First-principles data

According to r²SCAN, the (110) face of Al2 Co1 Mn5 Ta4 (Amm2) has a γ_surf of 2.5 J m⁻².

According to r²SCAN, the (01-18) face of C1 Hf2 N3 Zr2 (R-3m) has a γ_surf of 1.7 J m⁻².

At the r2SCAN+D4 level, the (201) face of La1 N2 S1 Ta1 (P4mm) (remark: may be polar) shows a γ_surf of 1.3 J m⁻².

According to r²SCAN, the (001) face of jarandolite CaB3O4(OH)3 has a γ_surf of 0.6 J m⁻².